First-principles data

Lu2Se3 (C2/c) was studied in SevenNet-l3i5+D3(BJ) (machine-learned potential), where its energy relative to the R-3c structure equals -1.19 meV/atom.
CdHgZn2S4 (Cm) (-1.5% uniaxial strain along [010]) was studied in r2SCAN, where its lowest optical phonon at the zone centre (negative if imaginary) equals 24.85 cm⁻¹, its mean electronic relative permittivity equals 6.111 and its long-wavelength refractive index (mean over directions) equals 2.472.
Within r2SCAN+D3(BJ), Sn3S5Te (P31m) (remark: without LO-TO splitting) is found to have a highest zone-center phonon frequency of 325 cm-1.
Ca2Pd2Mg (Immm) was studied in HISS, where its volume equals 23.2 Å³/atom.